DFT results

When the reactant complex of the gas-phase protolysis TiBr4 + CH3CH2OH → Ti(CH3CH2O)Br3 + HBr (singlet) is calculated with PBE0-D3(BJ)//ωB97X-D3(BJ) (remark: not checked against measurements), the H(298 K) − ΣH(free reactants, 298 K) is -47.2 kJ/mol.
When the reactant complex of the gas-phase abstraction MoH2(EtCp)2 + OH → MoH(EtCp)2 + H2O (doublet state) is calculated with PBE0-D3(BJ)//ωB97X-D3(BJ) (remark: not checked against measurements), the H(298 K) − ΣH(free reactants, 298 K) is -132.1 kJ/mol.
When the exit-channel complex of the gas-phase RuOF4 + Al(C2H5)3 → RuO(C2H5)F3 + Al(C2H5)2F ligand exchange (spin multiplicity 1) is calculated with PBE0-D3(BJ)//ωB97X-D3(BJ) (remark: not checked against measurements), the H(298 K) − ΣH(free reactants, 298 K) is -342.7 kJ/mol.
We ran r2SCAN-D4//ωB97X-D3(BJ) on the gas-phase TaH2(CH3)Cl2···BH3 adduct formed prior to ligand exchange to TaH3Cl2 and BH2CH3 (spin multiplicity 1) (remark: not checked against measurements) and found that its H(298 K) − ΣH(free reactants, 298 K) is -169.0 kJ/mol.